DFT-r2SCAN predicts that an O atom (bonded to 4 In; 3.03 Å from the defect) at an O vacancy (charge +2; the missing O was bonded to 2 In and 2 Zn; nearest metals Zn at 1.8 Å, Zn at 2.0 Å, In at 2.4 Å, In at 2.4 Å and Ga at 3.1 Å) in amorphous In-Ga-Zn oxide (In:Ga:Zn = 5:1:3) (remark: such values missed their lab check; a learned potential made the glass; includes a lasting rearrangement of the glass; the sign means little, as η is near 1) has a quadrupole coupling C_Q of ¹⁷O of 2.67 MHz and a field-gradient asymmetry η of 0.98.

DFT-r2SCAN gives an O atom (bonded to 2 In and 2 Ga; 2.82 Å from the defect) at interstitial H (charge +1; as a hydroxyl; nearest metals Ga at 2.4 Å, In at 2.6 Å, Ga at 3.1 Å, Ga at 3.2 Å and In at 3.2 Å) in amorphous In-Ga-O with In:Ga = 1:2 (remark: such values missed their lab check; a learned potential made the glass; includes a lasting rearrangement of the glass) a quadrupole coupling C_Q of ¹⁷O of 1.93 MHz and a field-gradient asymmetry η of 0.51.

HSE06 on r²SCAN geometries predicts that an O atom (bonded to 1 In and 2 Ga; 3.27 Å from the defect) at an O vacancy with one H 2.1 Å away (charge -1; as H on metal; the missing O was bonded to 3 Ga; the metals nearest to the vacant site are Ga at 1.7 Å, In at 1.7 Å, Ga at 2.7 Å, Ga at 3.3 Å and Ga at 3.4 Å) in amorphous In-Ga-O with In:Ga = 1:1 (remark: such values missed their lab check; a learned potential made the glass; metals trap two of the electrons, and in HSE06 such forms are almost never as stable as charge +1; includes a lasting rearrangement of the glass) has a quadrupole coupling C_Q of ¹⁷O of 5.01 MHz.

r²SCAN with semicore states predicts that an O atom (bonded to 4 Zn at 1.94 to 2.06 Å) (the lower in coupling of 2 such) in amorphous Ga-Zn oxide (Ga:Zn = 1:5) (defect-free, quenched sample 4) (remark: such values missed their lab check; a learned potential made the glass; the sign means little, as η is near 1) has a quadrupole coupling C_Q of ¹⁷O of -2.92 MHz.

DFT-r2SCAN predicts that an O atom (bonded to 1 Ga and 3 Zn; to 1 Ga and 2 Zn without the defect; 2.78 Å from the defect) at interstitial H (charge -1; as H on metal; nearest metals Ga at 1.7 Å, Zn at 1.7 Å, Ga at 2.6 Å, Zn at 2.9 Å and Zn at 3.3 Å) in amorphous Ga-Zn-O with Ga:Zn = 1:2 (remark: such values missed their lab check; a learned potential made the glass; usually not the lowest form at this charge) has a quadrupole coupling C_Q of ¹⁷O of 3.72 MHz and a field-gradient asymmetry η of 0.86.

HSE06 on r²SCAN geometries gives an O atom (bonded to 1 In and 3 Ga; to 1 In and 2 Ga without the defect; 2.38 Å from the defect) at an O vacancy (charge 0; the missing O was bonded to 2 In and 2 Ga; nearest metals Ga at 1.0 Å, Ga at 2.2 Å, In at 2.2 Å, In at 2.8 Å and Ga at 3.2 Å) in amorphous In-Ga-O with In:Ga = 1:5 (remark: such values missed their lab check; a learned potential made the glass) a quadrupole coupling C_Q of ¹⁷O of -2.85 MHz.

HSE06 on r²SCAN geometries gives an O atom (bonded to 1 Ga and 3 Zn; to 1 Ga and 2 Zn without the defect; 2.91 Å from the defect) at interstitial H (charge -1; as H on metal; nearest metals Zn at 1.6 Å, Zn at 1.8 Å, Ga at 3.1 Å, Ga at 3.2 Å and Zn at 3.3 Å) in amorphous Ga-Zn oxide (Ga:Zn = 1:1) (remark: such values missed their lab check; a learned potential made the glass; usually not the lowest form at this charge) a quadrupole coupling C_Q of ¹⁷O of -1.78 MHz.

LAK on r²SCAN geometries gives an O atom (bonded to 1 In and 3 Zn; 2.72 Å from the defect) at an O vacancy holding two H (charge 0; as two H on metals; the missing O was bonded to 1 In and 3 Zn; nearest metals Zn at 1.9 Å, Zn at 2.0 Å, In at 2.1 Å, Zn at 2.7 Å and Zn at 2.9 Å) in amorphous In-Zn-O with In:Zn = 1:2 (remark: such values missed their lab check; a learned potential made the glass) a quadrupole coupling C_Q of ¹⁷O of -3.04 MHz.

LAK on r²SCAN geometries predicts that an O atom (bonded to 4 In at 2.12 to 2.25 Å) in amorphous In-Ga-Zn-O (In:Ga:Zn = 3:1:1) (pristine structure from quench run 8) (remark: such values missed their lab check; a learned potential made the glass; the sign means little, as η is near 1) has a quadrupole coupling C_Q of ¹⁷O of -3.10 MHz.

HSE06 on r²SCAN geometries gives an O atom (bonded to 2 Ga and 1 Zn; 2.87 Å from the defect) at an O vacancy (charge 0; the missing O was bonded to 2 Ga and 1 Zn; nearest metals Ga at 1.7 Å, Ga at 1.7 Å, Zn at 2.8 Å, Ga at 3.2 Å and Ga at 3.3 Å) in amorphous In-Ga-Zn-O (In:Ga:Zn = 1:3:2) (remark: such values missed their lab check; a learned potential made the glass) a quadrupole coupling C_Q of ¹⁷O of 5.42 MHz.

r²SCAN with semicore states predicts that an O atom (bonded to 2 Ga and 1 Zn at 1.80 to 2.00 Å) in amorphous Ga-Zn-O with Ga:Zn = 2:1 (pristine structure from quench run 3) (remark: such values missed their lab check; a learned potential made the glass) has a quadrupole coupling C_Q of ¹⁷O of 5.97 MHz.

LAK on r²SCAN geometries gives an O atom (bonded to 1 In and 3 Zn at 1.85 to 2.18 Å) in amorphous In-Ga-Zn-O (In:Ga:Zn = 1:3:6) (pristine structure from quench run 8) (remark: such values missed their lab check; a learned potential made the glass) a quadrupole coupling C_Q of ¹⁷O of -1.52 MHz.

DFT-r2SCAN gives an O atom (bonded to 1 In and 2 Ga; 3.31 Å from the defect) at an O vacancy (charge 0; the missing O was bonded to 3 Ga; nearest metals Ga at 1.4 Å, Ga at 1.7 Å, Ga at 2.4 Å, Ga at 3.5 Å and In at 3.6 Å) in amorphous In-Ga-Zn oxide (In:Ga:Zn = 1:4:1) (remark: such values missed their lab check; a learned potential made the glass) a quadrupole coupling C_Q of ¹⁷O of 5.43 MHz and a field-gradient asymmetry η of 0.15.

LAK on r²SCAN geometries gives an O atom (bonded to 4 In; 3.27 Å from the defect) at interstitial H (charge +1; as a hydroxyl; nearest metals In at 2.5 Å, Ga at 2.6 Å, In at 2.6 Å, Ga at 2.8 Å and In at 2.8 Å) in amorphous In-Ga-O with In:Ga = 2:1 (remark: such values missed their lab check; a learned potential made the glass) a quadrupole coupling C_Q of ¹⁷O of 3.78 MHz.

LAK on r²SCAN geometries gives an O atom (bonded to 1 In and 3 Zn; 2.91 Å from the defect) at interstitial H (charge -1; as H on metal; nearest metals Zn at 1.6 Å, Zn at 1.6 Å, In at 2.9 Å, In at 2.9 Å and In at 3.2 Å) in amorphous In-Zn-O with In:Zn = 1:1 (remark: such values missed their lab check; a learned potential made the glass; usually not the lowest form at this charge; includes a lasting rearrangement of the glass) a quadrupole coupling C_Q of ¹⁷O of -2.21 MHz.

DFT-r2SCAN predicts that an O atom (bonded to 3 In and 1 Zn; 2.55 Å from the defect) at an O vacancy holding two H (charge 0; as two H on metals; the missing O was bonded to 2 In and 1 Ga; nearest metals Ga at 2.0 Å, In at 2.0 Å, In at 2.2 Å, Ga at 3.2 Å and Ga at 3.4 Å) in amorphous In-Ga-Zn-O (In:Ga:Zn = 3:2:1) (remark: such values missed their lab check; a learned potential made the glass; the sign means little, as η is near 1) has a quadrupole coupling C_Q of ¹⁷O of 1.37 MHz and a field-gradient asymmetry η of 0.93.